ωB97M-V/SMD//B3LYP-D4 gives Ge-Si bond oxidation in SiGe (modeled as a GeF3-SiH3 cluster) by peracetic acid (PAA) in aqueous solution (stepwise oxidation mechanism, 3 additional explicit waters, etchant concentration 1 mol/L) (remark: this method missed its lab check; ωB97M-V's barriers for Ge and SiGe are far above those from measured etch rates) a gas-phase electronic component of the free-energy barrier at 25 °C of 105.6 kJ/mol, a continuum solvation component of the Gibbs free energy barrier at 25 °C of -21.3 kJ/mol, a zero-point correction to the Gibbs free energy barrier at 25 °C of -7.3 kJ/mol, a thermal enthalpy term in the activation free energy at 25 °C of 0.7 kJ/mol and an entropy term (-TΔS) of the free energy barrier at 25 °C of 0.1 kJ/mol.